Relaxed structures from a DFT study of the aqueous cleavage of the Si-N bond of SiF3-N(CH3)2 (a cluster model of SiCN) by water; 3 further explicit waters

They can include metastable forms and fragments. Learned potentials proposed many of the starting structures.

The reactants' complex (2 C, 3 F, 14 H, 1 N, 4 O and 1 Si atoms, singlet), relaxed in B3LYP-D4 in a continuum of water:
25
pbc="F F F"
C 0.124 -1.399 2.53
N 0.44 -0.286 1.618
C -0.111 1.008 2.052
Si 1.809 -0.347 0.657
F 3.216 -0.138 1.384
F 1.94 -1.762 -0.058
F 1.768 0.775 -0.468
O -1.579 1.902 -1.282
O 0.135 1.205 -3.316
O -1.692 -0.73 -0.475
O -0.215 -1.454 -2.698
H 0.539 -1.22 3.536
H 0.528 -2.344 2.143
H -0.969 -1.5 2.615
H 0.137 1.797 1.329
H -1.208 0.933 2.118
H 0.282 1.297 3.042
H -1.676 0.981 -0.93
H -1.137 2.393 -0.573
H -0.263 1.465 -4.161
H -0.477 1.555 -2.621
H -1.028 -0.691 0.241
H -1.188 -1.081 -1.25
H 0.642 -1.829 -2.447
H -0.018 -0.528 -2.987

The products' complex (2 C, 3 F, 14 H, 1 N, 4 O and 1 Si atoms, singlet), relaxed in B3LYP-D4 in a continuum of water:
25
pbc="F F F"
C -1.852 2.296 -0.233
N -0.684 1.393 -0.111
C 0.567 2.049 0.335
Si -0.216 -2.232 1.183
F -0.832 -2.088 -0.397
F -0.999 -3.666 1.336
F 0.381 -2.404 2.778
O 2.402 -0.775 -1.527
O -0.173 -0.246 -2.379
O -1.03 -0.827 1.597
O 1.337 -2.232 0.559
H -1.625 3.079 -0.968
H -2.06 2.749 0.744
H -2.717 1.708 -0.566
H 0.403 2.501 1.322
H 0.846 2.824 -0.39
H 1.357 1.29 0.397
H 2.026 -2.323 1.234
H -0.907 0.616 0.55
H 0.795 -0.365 -2.228
H -0.512 0.915 -1.026
H -0.553 -0.98 -1.86
H -0.913 -0.565 2.523
H 2.049 -1.331 -0.792
H 2.911 -1.384 -2.082

An intermediate (2 C, 3 F, 14 H, 1 N, 4 O and 1 Si atoms, singlet), relaxed in B3LYP-D4 in a continuum of water:
25
pbc="F F F"
C 0.829 -3.151 0.146
N 0.315 -1.761 0.271
C -0.374 -1.583 1.578
Si 1.645 -0.348 -0.131
F 1.945 -1.129 -1.529
F 2.833 0.789 -0.455
F 2.462 -0.866 1.183
O -2.254 0.771 -0.682
O 0.42 0.736 -0.062
O -2.021 3.487 -1.104
O 0.668 3.325 -0.615
H 0.008 -3.862 0.318
H 1.243 -3.304 -0.856
H 1.611 -3.313 0.898
H 0.355 -1.72 2.387
H -0.804 -0.579 1.635
H -1.171 -2.334 1.678
H -2.768 0.554 0.11
H -0.403 -1.647 -0.454
H 0.622 1.699 -0.238
H -1.312 0.658 -0.413
H -2.205 2.522 -0.989
H -2.242 3.68 -2.028
H -0.292 3.494 -0.796
H 0.888 3.881 0.148

An intermediate (2 C, 3 F, 14 H, 1 N, 4 O and 1 Si atoms, singlet), relaxed in B3LYP-D4 in a continuum of water:
25
pbc="F F F"
C -1.219 1.916 -1.385
N -1.609 0.55 -0.952
C -2.677 0.618 0.079
Si -0.124 -0.681 -0.562
F -0.481 -0.733 1.077
F -1.21 -1.955 -0.842
F 0.246 -0.66 -2.217
O 2.373 0.797 2.069
O 2.671 -1.874 1.789
O 1.195 -2.028 -0.328
O 1.045 0.532 -0.233
H -0.792 2.458 -0.533
H -0.474 1.849 -2.186
H -2.106 2.451 -1.752
H -2.285 1.117 0.973
H -3.001 -0.396 0.339
H -3.53 1.188 -0.315
H 1.827 0.773 1.236
H -2.033 0.103 -1.771
H 2.649 -0.904 2.008
H 3.601 -2.08 1.607
H 1.788 -1.973 0.503
H 0.839 -2.93 -0.369
H 1.551 0.814 -1.006
H 1.757 1.049 2.774

An intermediate (2 C, 3 F, 14 H, 1 N, 4 O and 1 Si atoms, singlet), relaxed in B3LYP-D4 in a continuum of water:
25
pbc="F F F"
C 2.231 -0.167 0.469
N 0.994 -0.889 0.15
C 1.297 -2.194 -0.456
Si -0.447 -0.681 1.097
F -1.403 -1.624 0.081
F -0.81 -1.7 2.338
F 0.225 0.393 2.207
O -1.123 3.053 1.474
O 0.27 0.416 -2.295
O -1.544 0.631 0.691
O -2.323 0.854 -1.702
H 2.021 0.87 0.756
H 2.799 -0.648 1.287
H 2.879 -0.15 -0.423
H 1.922 -2.054 -1.355
H 0.379 -2.713 -0.752
H 1.859 -2.843 0.242
H -1.961 0.678 -0.26
H -0.627 3.093 2.308
H -1.946 3.539 1.647
H -1.426 0.673 -2.095
H 0.517 -0.029 -1.44
H -1.369 1.574 1.038
H 0.488 -0.229 -2.984
H -2.901 0.145 -2.023

An intermediate (2 C, 3 F, 14 H, 1 N, 4 O and 1 Si atoms, singlet), relaxed in B3LYP-D4 in a continuum of water:
25
pbc="F F F"
C 1.177 -0.695 1.652
N -0.187 -0.648 1.1
C -1.171 -0.644 2.193
Si -0.544 -1.462 -0.414
F 0.964 -1.007 -1.101
F -2.081 -2.005 0.07
F -0.091 -3.033 -0.622
O -0.318 2.07 0.484
O 1.922 1.019 -2.65
O -0.451 1.815 -2.036
O -1.276 -0.602 -1.688
H 1.926 -0.614 0.859
H 1.322 0.143 2.354
H 1.357 -1.633 2.212
H -1.197 -1.604 2.74
H -2.179 -0.432 1.817
H -0.903 0.145 2.915
H -0.256 1.088 0.698
H 0.508 2.46 0.81
H 1.782 0.224 -2.091
H 2.655 1.502 -2.237
H 0.51 1.653 -2.344
H -0.377 2.06 -1.029
H -0.847 0.871 -1.999
H -2.243 -0.673 -1.694
